According to DFT (r2SCAN), the (210) ZnS₂ surface (Pa-3, #205) (top layer half a plane of Zn, then S) has an outer atoms move out from slab middle (Zn) of -0.84 Å.
At the DFT (r2SCAN) level, the (001) Zr₃Rh₇Si₄ surface (C2/m, #12) (top layer half a plane of Zr, then Rh) shows an outer atoms move out from slab middle (Zr) of -0.36 Å.
At the r²SCAN+U level, the (010) ScV₂O₆ surface (Cm, #8) (top layer ScV₂O₆, then ScV₂O₆) shows an outer atoms move out from slab middle (V) of -0.02 Å and an outer atoms move out from slab middle (Sc) of -0.42 Å.
According to DFT (r2SCAN), the (101) TiCoSi surface (Pnma, #62) (top layer Si, then Ti) has an outer atoms move out from slab middle (Si) of -0.02 Å.
According to DFT (r2SCAN), the (001) surface of BaZn2(BO3)2 (P212121) (ending in half a plane of O over Ba, B, O, Zn, 3 O, Zn, BO, BO, Zn, 3 O, Zn, O, B, Ba, 2 O and Ba) has an outer atoms move out from slab middle (O) of -0.13 Å.
At the DFT (r2SCAN) level, the (211) A15 Nb₃Si surface (Pm-3n, #223) (top layer Nb, then NbSi) shows an outer atoms move out from slab middle (Nb) of -0.21 Å.
At the r²SCAN+rVV10 level, the (110) ZnSnBi₂ surface (I-42d, #122) (top layer Bi, then ZnSn) shows an outer atoms move out from slab middle (Bi) of 0.06 Å.
At the r²SCAN+rVV10 level, the (11-20) ordered MgTe₀.₂₅Se₀.₇₅ surface (R3m, #160) (top layer Mg₄TeSe₃, then Mg₄TeSe₃) shows an outer atoms move out from slab middle (Te) of 0.57 Å and an outer atoms move out from slab middle (Se) of 0.00 Å.
According to DFT (r2SCAN), the (100) Rb₂PdH₄ surface (P4₂/mnm, #136) (top layer H, then Rb₂PdH₂) has an outer atoms move out from slab middle (H) of -0.17 Å.
At the DFT (r2SCAN) level, the (100) Sc₃S₄ surface (C2/m, #12) (top layer half a plane of Sc, then 2 S) shows an outer atoms move out from slab middle (Sc) of -0.49 Å.
According to DFT (r2SCAN), the (101) YCuOSe surface (P4/nmm, #129) (top layer Se, then CuO) has an outer atoms move out from slab middle (Se) of 0.03 Å.
At the DFT (r2SCAN) level, the (001) Er(SeO₃)Cl surface (Pnma, #62) (top layer OCl, then Se) shows an outer atoms move out from slab middle (O) of -0.58 Å and an outer atoms move out from slab middle (Cl) of 0.37 Å.
According to DFT (r2SCAN), the (011) surface of CsB5O8 (P21/c) (ending in B over O) has an outer atoms move out from slab middle (B) of 0.06 Å.
According to DFT (r2SCAN), the (103) surface of SrPd2Si2 (I4/mmm) (ending in Pd over Si) has an outer atoms move out from slab middle (Pd) of -0.32 Å.
At the DFT (r2SCAN) level, the (100) C15 YFe₂ surface (top layer half a plane of Fe, then Y) shows an outer atoms move out from slab middle (Fe) of -0.24 Å.
At the DFT (r2SCAN) level, the (001) Sc₅WRu₆ surface (Cmmm, #65) (top layer half a plane of Sc, then 3 Ru) shows an outer atoms move out from slab middle (Sc) of -0.15 Å.